La2Sb (101) (P4/nmm), 12.3 Å thick film / DFT-r2SCAN / surface formation energy: 1.0 J/m^2
Ge7S3Se4 (Cm), V_Se[0] center (site 3 of 4), 42-atom host supercell, chemical potentials taken from the elemental phases / DFT (LDA) (remark: doubtful: it includes the strain energy of another functional's geometry) / formation energy E_f: 2.7 eV
AgY2Mg, (110) film, ≈10 Å thick, Ag → Cd substitution at the outermost Ag sites / DFT-r2SCAN / workfunction: 3.7 eV
GaAl3In2As4Sb2 (P1) / DFT-r2SCAN / mass density: 4.802 g/cm3 / mean nearest-neighbour (NN) spacing: 2.518 angstrom / lattice parameter along the a axis: 7.288 angstrom / b lattice parameter: 7.318 angstrom / lattice parameter c: 7.324 angstrom / mean Al–neighbor distance (4 nearest neighbors): 2.538 angstrom
RbCuFCl2 (I4/mcm) / DFT-PBEsol / formation energy: -1.4 eV per atom
ZnNiRh4 (010) (C2/m), 11.8 Å thick film / DFT-HSE06 / calculated VBM–CBM gap: 0.0 eV
Al8Hf3Sc (Cm), Cd_Al center (site 2 of 4), substitution level 1/24 / DFT-r2SCAN / substitution energy: 0.9 eV
Ag3Cu2Al2 (R3m), Fe substituting for Cu (next to 6 Ag and 6 Cu), 1 in 8 / DFT-r2SCAN / DOS within ~0.4 eV of E_F: 0.315 states/eV per atom / spin polarisation in the vicinity of the Fermi level: -12.29 % / total magnetic moment per cell: 3.078 μ_B / maximum local spin moment: 3.160 μ_B
Rb2Cd2OSe2 (C2/m), (010) surface, 10.6 Å film / DFT (LDA) / electron affinity χ: 3.5 eV
Zn5Pd4Rh (P4/mmm) / DFT-PBEsol / DOS within ~0.2 eV of E_F: 0.271 states/eV per atom / single-crystal elastic constant C11: 184.6 GPa / single-crystal elastic constant C12: 188.1 GPa / single-crystal elastic constant C13: 145.5 GPa / single-crystal elastic constant C33: 238.9 GPa / single-crystal elastic constant C44: 95.07 GPa
Ni4CaSi2 (P42/mnm) / MACE-MPA-0 (machine-learned potential) / cell volume per atom: 14 Å³ per atom
InNb3 (Pm-3n), Ga_In center, substitution level 1/8 / DFT-HSE06 / DOS within ~0.4 eV of E_F: 1.023 states/eV per atom
Ga6PAs5 (100) (C2), 11.9 Å thick film / PBEsol+D3(BJ) / E_vac − E_VBM: 5.0 eV
CdPb3SSe3 (Imm2), sheet, 2-layer stack / optB88-vdW / m_e*: 0.25 m0
ZrMo4, (100) film, about 7 Å thick ({210} on the underlying cubic axes), with W for the outermost Mo / vdW-DF2 / DOS within ~0.2 eV of E_F: 0.917 states/eV per atom
Ir3HfCa2 (P63/mmc), W_Hf center, 25% W doping / DFT (LDA) / DOS within ~0.4 eV of E_F: 0.629 states/eV per atom